DFT results

With DFT-HSE06, we obtain for ScSnCl5 [Immm] (remark: doubtful: it includes the strain energy of another functional's geometry) a heat of formation of -1.66 eV per atom.